First-principles data

an N-vacancy center plus extra H in the near-interface region of the Si₃N₄/Si(001) structure (depth in a-Si₃N₄ = 0.3 Å, relative to interface 1) was studied in DFT-HSE06 (remark: one site in one model; the defect moves or rebonds away from this site; the passivant doesn't stay bonded at the defect; includes a wider rearrangement of the stack; not checked against measurements), where its hydrogen binding energy relative to the interstitial 4.3 Å inside amorphous Si₃N₄, with the Fermi level at the silicon valence band maximum (positive if bound) equals -0.50 eV and its H passivation (binding) energy vs. interstitial H at 4.3 Å depth in amorphous Si₃N₄, E_F − E_V = E_g/2 in Si, positive if bound equals -0.50 eV.